DFT results

DFT (r2SCAN) predicts that Mn_Al substitutional defect at a 30° Shockley partial with As core in cubic aluminum arsenide (AlAs) [#216] (Burgers vector 1/6⟨112⟩, line along ⟨110⟩, glide plane (111), core structure: glide set, with its core atoms paired along the line, one defect per 16.1 Å of line) has a shortest bond length of Mn at the dislocation core in the -1 charge state of 2.52 angstrom, a Löwdin atomic charge of Mn at the dislocation core (defect charge state -1) of 1.09 e, a Hirshfeld magnetic moment of Mn at the dislocation core in charge state -1 of 4.44 Bohr magnetons, a separation between the most favourable binding site and the centre of the dislocation core in charge state -1 of 1.8 angstrom and a ΔV/V (Voronoi) of its most favorable site in the clean core (q = -1) of 7.8 %.

DFT (r2SCAN) gives an extra Mn atom in amorphous Al2O3 (charge +2, mean over cells' lowest sites) (remark: this method missed its lab check; a learned potential made the glass) a nearest-neighbor distance of Mn of 2.04 angstrom.

DFT (r2SCAN) gives an excess Mn atom in non-crystalline Si3N4 (charge state 0, averaged over the lowest-energy site in each cell) (remark: this method missed its lab check; a learned potential made the glass; the guest binds to a flaw of the glass in some cells) a nearest-neighbor distance of Mn of 2.01 angstrom.